DFT results

- rutile SnO2 in P42/mnm: GGA-PBEsol (remark: doubtful) frequency of the lowest Γ-point optical mode (negative values denote imaginary frequencies) 103.0 cm⁻¹, average electronic part of the relative permittivity 4.654, polarization-averaged long-wavelength refractive index 2.157 [experiment: electronic permittivity 3.92 (rutile, low temperature), refractive index 2 (rutile, approximate)]
- FeTe (ferrous telluride) in Fm3̄m, no. 225: rev-vdW-DF2 (remark: not the ground state) formation enthalpy 0.35 eV per atom